Calculated properties

With PBEsol, we obtain for β-MoGe2 in I4/mmm (+3.6% shear strain between [100] and [001]) a density of states within about 0.2 eV of the Fermi level of 0.234 states/eV per atom and a mean Fermi velocity of 4.028 10⁵ m/s.

With revPBE, we obtain for NiPt2IrSi4 in No. 6 a density of states within about 0.2 eV of the Fermi level of 0.264 states/eV per atom.

Calculations on AlRuBi2O6 in No. 123 with vdW-DF-cx yield a density of states within about 0.2 eV of the Fermi level of 0.386 states/eV per atom.

Calculations on Nb2Se3 in No. 11 with PBEsol yield a density of states within about 0.2 eV of the Fermi level of 0.510 states/eV per atom.